{"compound": "clean β-Si3N4(0001) surface", "system": "Al atom (bonded to 3 N of the surface) of reacted AlEt3 (split into Al (on N) and 3 × C2H5 (on Si)), coverage 0.67 × 10¹⁴ cm⁻²", "method": "r2SCAN on r2SCAN+rVV10 geometries", "remark": "the surface is metastable, as it has a lower form; other products may be lower", "ground-state Bader charge of Al [e]": 2.36, "Bader charge on core-ionised Al, counting the hole's positive charge [e]": 2.49, "number of electrons gained by the adsorbate on core-hole formation from Bader analysis, which overestimates the charge transfer": 0.71}
{"compound": "sapphire (Al2O3)", "system": "pair made of substitutional zirconium on the aluminum site and substitutional carbon on the oxygen site (Zr(Al)–C(O)), q = -1", "method": "r²SCAN", "average net Bader charge of 2 aluminum atoms at a distance of 2.2 Å from the defect centre [e]": 2.46, "average net Bader charge of 3 oxygen atoms at a distance of 2.3 Å from the defect centre [e]": -1.60, "Bader charge on a single O atom at 2.4 Å from the defect centre [e]": -1.59, "Bader charge on a single Al atom at 2.6 Å from the defect centre [e]": 2.46, "Bader charge on a single O atom at 2.8 Å from the defect centre [e]": -1.68, "O QTAIM charge (single atom, 3.1 Å from the defect centre, lower-valued of 2 site types there) [e]": -1.68}
{"compound": "NiSi2", "space_group": "Fm-3m", "system": "Al migration by the vacancy mechanism, on Si's site, paired with a vacancy of Si", "method": "r²SCAN", "Bader charge of Al in the lowest-energy configuration [e]": 2.20, "magnetic moment of the aluminum atom in the minimum-energy configuration [μB]": 0, "relaxation volume Ω_rel of the lowest-energy state [Å³]": -8.7, "d_min(Al-Ni) in the lowest-energy configuration [Å]": 2.39, "d_min(Al-Si) in the lowest-energy configuration [Å]": 2.68}
{"compound": "tetragonal ZrAl3", "space_group": "I4/mmm, no. 139", "system": "Al3Zr-type structure", "method": "r²SCAN", "q_Bader(Al), site coordinated by 8 Al + 4 Zr, lower of its 2 distinct values [e]": -0.33, "Al Bader charge (8 Al, 4 Zr coordination), higher of 2 distinct site values [e]": -0.23, "QTAIM atomic charge of Zr surrounded by 12 Al [e]": 0.81, "Bader charge of Al on the site beside 4 Zr and 8 Al [e]": -0.26}
{"compound": "clean Al(111) surface", "system": "surface Al atom (bonded to 9 Al, and to O of the adsorbate; level with the adsorbate-free surface's top heavy atom; one of 2 alike) beside reacted H2O2 (split into H2O (on Al) and O (on Al)), coverage 0.91 × 10¹⁴ cm⁻²", "method": "r2SCAN on r2SCAN+rVV10 geometries", "remark": "other products may be lower", "ground-state Bader charge of Al [e]": 0.65, "Bader charge on core-ionised Al, counting the hole's positive charge [e]": -0.57}
{"compound": "2H-AlN", "system": "pair made of substitutional scandium on the aluminum site and substitutional scandium on the aluminum site (Sc(Al)–Sc(Al)), q = 0", "method": "r²SCAN", "Bader charge on a single Al atom at 3.8 Å from the defect centre [e]": 2.40, "Bader charge on a single Al atom at 4.1 Å from the defect centre [e]": 2.40, "Bader charge on a single N atom at 4.3 Å from the defect centre [e]": -2.40, "average net Bader charge of 2 aluminum atoms at a distance of 4.4 Å from the defect centre [e]": 2.40, "Bader charge on a single Al atom at 6.2 Å from the defect centre [e]": 2.40}
{"compound": "amorphous Al2O3 sandwiched between W(110) electrodes with 6.2 additional O atoms/nm²", "system": "Al atom (bonded to 4 O at 1.75 to 1.88 Å and 1 H at 1.80 Å; bonded to the added H; 2.8 Å into the amorphous Al2O3 from the electrode's outer plane) at H on O's site (1.5 Å into the amorphous Al2O3 from the electrode's outer plane) in a stack", "method": "r²SCAN", "remark": "one small model of the interface; the stack has a lower, rebuilt form; includes a wider rearrangement of the stack; atoms move off their sites", "ground-state Bader charge of Al [e]": 2.57, "number of electrons gained by the core-ionized atom in bands within ~1 eV of EF": 0.06}
{"compound": "m-ZrO2", "system": "pair made of substitutional calcium on the zirconium site and substitutional aluminum on the zirconium site (Ca(Zr)–Al(Zr)), charge -3, atom: Al with 6 O at 1.83 to 2.12 Å, part of the defect", "method": "r²SCAN", "ground-state Bader charge of Al [e]": 2.52}
{"compound": "OH-terminated α-cristobalite SiO2(101) bearing 4.9 single Si–OH groups per square nanometer", "system": "Al atom (bonded to 3 O, and to O of the surface) of intact adsorbed Al(OEt)3, coverage 0.61 × 10¹⁴ cm⁻²", "method": "r2SCAN on r2SCAN+rVV10 geometries", "ground-state Bader charge of Al [e]": 2.48, "Bader charge on core-ionised Al, counting the hole's positive charge [e]": 2.95, "number of electrons gained by the adsorbate on core-hole formation from Bader analysis, which overestimates the charge transfer": 0.13}
{"compound": "ordered Hf0.5Zr0.5O2", "space_group": "Pc, no. 7", "system": "pair made of substitutional yttrium on the zirconium site and substitutional aluminum on the hafnium site (Y(Zr)–Al(Hf)), polar orthorhombic phase, Hf and Zr in alternate (001) planes, charge -2, atom: Al with 6 O at 1.86 to 2.11 Å, part of the defect", "method": "r²SCAN", "ground-state Bader charge of Al [e]": 2.52}
{"compound": "a-Al2O3 with Mo(110) top and bottom electrodes", "system": "Al atom (bonded to 3 O at 1.81 to 1.83 Å and 1 Mo at 2.70 Å; 2.3 Å into the amorphous Al2O3 from the electrode's outer plane) in a stack", "method": "r²SCAN", "remark": "one small model of the interface; the stack has a lower, rebuilt form", "ground-state Bader charge of Al [e]": 2.04, "number of electrons gained by the core-ionized atom in bands within ~1 eV of EF": 0.04}
{"compound": "Al atom inserted into amorphous GeS2", "system": "0 charge state, average over supercells", "method": "r²SCAN", "remark": "a learned potential made the glass; charge or spin leaves the guest in some cells; the guest binds to a flaw of the glass in some cells", "Bader atomic charge of Al at the migration starting point [e]": 2.35, "total magnetisation at the starting point of the migration path [μB]": 1, "NN distance of Al (initial state, IS, of the migration path) [Å]": 2.21, "strain energy of the glass in the initial state of migration [eV]": 3.46}
{"compound": "B3 AlAs", "system": "substitutional tellurium on the arsenic site (Te(As)), q = +1", "method": "r²SCAN", "average net Bader charge of 4 aluminum atoms at a distance of 2.7 Å from the defect centre [e]": 1.97, "average net Bader charge of 12 arsenic atoms at a distance of 4.1 Å from the defect centre [e]": -1.99}